Computed values

Ba3SrY8Cu4O20 (Pm) was studied in HSE06, where its magnitude of the largest Cu magnetic moment within atomic spheres equals 0.71 μB.